Calculated properties

Calculations on Mg4Te3Se (space group No. 160) with r2SCAN and r2SCAN+rVV10 (remark: signs depend on the cell's orientation) yield a Pockels coefficient (r33) of 0.82 pm/V, a Pockels coefficient (r22) of 0.75 pm/V, a Pockels coefficient (r13) of -0.68 pm/V and a Pockels coefficient (r51) of -0.58 pm/V.
With r²SCAN, we obtain for Ca2HfSnO6 (space group P21/c) a mean on site force constant (Ca) of 122 N/m, a mean on site force constant (Hf) of 388 N/m, a mean on site force constant (Sn) of 435 N/m and a mean on site force constant (O) of 193 N/m.
Calculations on Sr3HoRhO6 (space group R-3c) with r²SCAN yield an electronic permittivity of 4.43, an ionic permittivity of 8.76, a refractive index of 2.10, a birefringence of 0.189, a reflectance below the gap of 0.126 and an electronic polarisability of 19.8 Å³ per formula unit.
Calculations on WCa2SrN4 (space group No. 31) with r²SCAN (remark: signs depend on the cell's orientation) yield a piezoelectric strain coefficient (d15) of 3.9 pC/N, a piezoelectric strain coefficient (d24) of 6.6 pC/N, a piezoelectric strain coefficient (d31) of 26.6 pC/N, a piezoelectric strain coefficient (d32) of 6.6 pC/N and a piezoelectric strain coefficient (d33) of -47.2 pC/N.
With r2SCAN+SOC, we obtain for negative charge carriers (e⁻) in hexagonal YSF a Seebeck coefficient at 900 K (doping 1e+18 per cm³) of -712 μV/K, a Seebeck coefficient at 900 K (doping 1e+19 per cm³) of -514 μV/K, a Seebeck coefficient at 900 K (doping 1e+20 per cm³) of -318 μV/K and a Seebeck coefficient at 900 K (doping 1e+21 per cm³) of -142 μV/K.
With r²SCAN, we obtain for RhNbO4 (space group P2/c) a vibrational free energy (50 K) of 72 meV/atom, a vibrational free energy (100 K) of 71 meV/atom, a vibrational free energy (200 K) of 65 meV/atom, a vibrational free energy (298 K) of 51 meV/atom, a vibrational free energy (600 K) of -26 meV/atom and a vibrational free energy (1000 K) of -182 meV/atom.
Calculations on ZnHo2BaO5 (space group No. 62) with r²SCAN yield a highest polar longitudinal frequency of 608 cm-1.
With r2SCAN+U, we obtain for MnBiCa2O6 (space group No. 36) a volume of 14.5 Å³/atom.